First-principles data

| crystal | space group | system | method | result |
|---|---|---|---|---|
| Sc₅GeS₅ | No. 12 | - | HSE12s | density of states within about 0.4 eV of the Fermi level 0.180 states/eV per atom |
| scandium cobalt antimonide (Sc₄CoSb) | No. 15 | (110) surface, 12.8 Å thick film | PBEsol | surface energy 0.99 J/m² |